Computed values

| Crystal | Symmetry | Case | Functional | Result | experiment |
|---|---|---|---|---|---|
| CoRh2S4 | Fd-3m | - | PBEsol | lattice parameter a 9.515 Å | a = 9.74 Å (spinel) |
| strontium calcium vanadium oxide (Sr₂CaV₂O₈) | Cm | - | r2SCAN | ΔH_mix relative to Ca₃V₂O₈ (C2/m) and Sr₃V₂O₈ (C2/m) 6.194 meV per atom | - |
| Ge2Bi2S2Te3 | R3m | Se substituting for S (next to 3 Bi), 1 in 8 | HSE06 | calculated max. energy gap near EF 0.780 eV; calculated gap between the highest occupied and lowest unoccupied levels 0.780 eV | - |
| Rh2PdSb | I4/mmm | neutral Pd vacancy, 32-atom cell | r2SCAN | mean radial displacement of the defect's first coordination shell (positive outward) -0.047 Å; largest displacement of a host atom 0.051 Å | - |